Computed values

Formula	Symmetry	Case	Theory	Remark	Result
BN (boron nitride)	F-43m, no. 216	B-site vanadium, charge -1, spin 3/2, about C3v symmetry	DD-PBE0 on HSE06 geometries	-	net spin on all the B atoms 0.43 electrons; net spin on all the N atoms 0.34 electrons; net spin on all the V atoms 2.23 electrons
4H-silicon carbide	-	B_C–S_C pair, 4H polytype, charge 0, spin 1/2, on the hexagonal site of C and the quasi-cubic site of C, about C1 symmetry	DD-PBE0 on HSE06 geometries	probably depends on the cell's size	net spin on all the B atoms 0.00 electrons; net spin on all the C atoms 0.27 electrons; net spin on all the S atoms 0.03 electrons; net spin on all the Si atoms 0.71 electrons